DFT results

Within PBEsol, the band of the symmetric Si-O stretch of OH bonded to Si (one mode per cell) at the reacting site before the step O-H* + (O)2Hf(NEtMe)2* → (O)3Hf(NEtMe)* + HNEtMe (earlier: Hf(NEtMe)4 binds at O-H and loses NEtMe as HNEtMe, then the grafted group loses NEtMe as HNEtMe to another O-H) on amorphous SiO₂ surface with 4.1 OH groups per nm² (1.5 nm² cell) (remark: not checked against measurements; one small patch, and a learned potential made the glass; rough, from few k-points) is found to have an in-plane IR intensity per cell (x + y) of 63 km/mol.